Computed values

## Nb6Mn5Ru (space group Immm), (001) surface, 6.5 Å film
MS-B86bl results
work function: 4.21 eV

## okayamalite (Ca2B2SiO7), (100) slab, slab thickness = 10.6 Å
DFT (r2SCAN) results
E_vac − E_VBM: 6.25 eV

## NaLiY2F8 (space group Cmcm), neutral F vacancy (next to 1 Li, 1 Na and 2 Y), 24-atom cell
DFT (r2SCAN) results
net spin magnetization integrated over the cell: 1 Bohr magnetons
largest single-site spin moment (m_max): 0.083 Bohr magnetons

## LaScTiIr2 (space group I-4m2, No. 119), (100) slab, slab thickness = 6.4 Å
hybrid DFT (HSE06) results
remark: doubtful: it includes the strain energy of another functional's geometry
specific surface energy: 1.47 J m-2